First-principles data

| Crystal | Space group | Case | Method | Result |
|---|---|---|---|---|
| orthorhombic CsAgHfSe₃ | Cmcm, orthorhombic | elements: metals | r2SCAN+rVV10 | lowest antisite pair formation energy 0.63 eV |
| double perovskite LiBa₂IO₆ | - | - | r²SCAN | formation energy -2.0 eV/atom |